We ran RPA@PBEsol//r2SCAN+rVV10 on NH3 adsorbed on bare Ru(0001) (coverage 0.99 per nm², intact) (remark: this method missed its lab check) and found that its E_slab+ads − E_slab − E_ads,free is -1.08 eV.
When SiH3(OH) bound to hydroxylated α-Al2O3(0001), areal density of bridging OH 15.3/nm² (non-dissociative adsorption, θ = 0.73 nm⁻²) is calculated with ωB97M-V//r2SCAN+rVV10 (remark: not checked against measurements), the E_slab+ads − E_slab − E_ads,free is -0.79 eV.